With rev-vdW-DF2, we obtain for Al(dmap) adsorbed on Al-terminated Ni2Al3(10-11) (dmap: 1-dimethylamino-2-propoxide) a C–N bond length in the adsorbate of 1.48 angstrom. With rev-vdW-DF2, we obtain for Al/Ru-terminated RuAl(110) with adsorbed CHCN a C–N bond length in the adsorbate of 1.29 angstrom. With rev-vdW-DF2, we obtain for SiH3N(CH3)2* on acac-precovered NiSi(111) (mixed Ni–Si termination, 1.9 acac ligands/nm²) (1.54 nm² cell, acac: acetylacetonate) (remark: an adsorbed state may be short-lived) a C–N bond length in the adsorbate of 1.45 angstrom, a N–Si bond length in the adsorbate of 1.73 angstrom and a longest Si-H bond length in the adsorbate of 1.51 angstrom.